DFT results

DFT (r2SCAN) predicts that tetragonal Ca$_3$Pd$_5$Al$_2$ [#127] has an avg. Bader vol. (Ca) of 13.8 Å³, an avg. Bader vol. (Pd) of 27.5 Å³ and an avg. Bader vol. (Al) of 7.6 Å³.

DFT (r2SCAN) gives monoclinic SrP$_3$N$_6$H [#14] an avg. Bader vol. (Sr) of 18.1 Å³, an avg. Bader vol. (P) of 3.4 Å³, an avg. Bader vol. (N) of 16.3 Å³ and an avg. Bader vol. (H) of 2.5 Å³.

r²SCAN+rVV10 gives orthorhombic C$_2$H$_8$CdCl$_2$N$_4$S$_2$ [#31] an avg. Bader vol. (Cd) of 18.9 Å³, an avg. Bader vol. (C) of 6.1 Å³, an avg. Bader vol. (N) of 15.3 Å³, an avg. Bader vol. (H) of 3.1 Å³, an avg. Bader vol. (S) of 27.7 Å³ and an avg. Bader vol. (Cl) of 31.4 Å³.

DFT (r2SCAN) gives NaCl-type dysprosium monoselenide an avg. Bader vol. (Dy) of 17.2 Å³ and an avg. Bader vol. (Se) of 29.9 Å³.

DFT (r2SCAN) gives tetragonal Nb$_2$Ni$_9$Ag [#123] an avg. Bader vol. (Nb) of 12.1 Å³, an avg. Bader vol. (Ni) of 11.7 Å³ and an avg. Bader vol. (Ag) of 14.7 Å³.

DFT (r2SCAN) gives trigonal Ba$_4$LaTiNb$_3$O$_{15}$ [#156] an avg. Bader vol. (Ba) of 21.4 Å³, an avg. Bader vol. (La) of 18.4 Å³, an avg. Bader vol. (Ti) of 6.9 Å³, an avg. Bader vol. (Nb) of 9.1 Å³ and an avg. Bader vol. (O) of 13.0 Å³.

r²SCAN+rVV10 predicts that monoclinic KZnSnTe$_3$ [#11] has an avg. Bader vol. (K) of 22.6 Å³, an avg. Bader vol. (Zn) of 15.9 Å³, an avg. Bader vol. (Sn) of 22.8 Å³ and an avg. Bader vol. (Te) of 44.7 Å³.

r²SCAN+rVV10 gives ReOF3 [P42/mnm] an avg. Bader vol. (Re) of 9.7 Å³, an avg. Bader vol. (O) of 11.9 Å³ and an avg. Bader vol. (F) of 13.2 Å³.

r²SCAN+rVV10 gives rhombohedral NaBiTe$_2$ [#166] an avg. Bader vol. (Na) of 10.3 Å³, an avg. Bader vol. (Bi) of 26.2 Å³ and an avg. Bader vol. (Te) of 46.3 Å³.

DFT (r2SCAN) gives tetragonal Ca$_5$LaMg$_4$ [#123] an avg. Bader vol. (Ca) of 19.0 Å³, an avg. Bader vol. (La) of 56.5 Å³ and an avg. Bader vol. (Mg) of 45.6 Å³.

DFT (r2SCAN) gives trigonal BaSrCaMgSi$_2$O$_8$ [#156] an avg. Bader vol. (Ba) of 22.4 Å³, an avg. Bader vol. (Sr) of 15.4 Å³, an avg. Bader vol. (Ca) of 12.4 Å³, an avg. Bader vol. (Mg) of 4.4 Å³, an avg. Bader vol. (Si) of 2.8 Å³ and an avg. Bader vol. (O) of 14.8 Å³.

DFT (r2SCAN) gives orthorhombic Nb$_5$VMo$_6$ [#71] an avg. Bader vol. (Nb) of 14.9 Å³, an avg. Bader vol. (V) of 11.5 Å³ and an avg. Bader vol. (Mo) of 18.2 Å³.

DFT (r2SCAN) gives monoclinic Mg$_2$CoSn$_2$ [#11] an avg. Bader vol. (Mg) of 7.5 Å³, an avg. Bader vol. (Co) of 18.5 Å³ and an avg. Bader vol. (Sn) of 35.8 Å³.

DFT (r2SCAN) predicts that tetragonal LaPdCuAs$_2$ [#119] has an avg. Bader vol. (La) of 22.0 Å³, an avg. Bader vol. (Pd) of 18.6 Å³, an avg. Bader vol. (Cu) of 13.4 Å³ and an avg. Bader vol. (As) of 21.1 Å³.

DFT (r2SCAN) predicts that monoclinic Pd$_2$Pt$_4$Au [#12] has an avg. Bader vol. (Pd) of 14.1 Å³, an avg. Bader vol. (Pt) of 15.9 Å³ and an avg. Bader vol. (Au) of 16.2 Å³.

DFT (r2SCAN) gives Ti3Cu4Ga4 [Immm] an avg. Bader vol. (Ti) of 11.2 Å³, an avg. Bader vol. (Cu) of 14.2 Å³ and an avg. Bader vol. (Ga) of 16.4 Å³.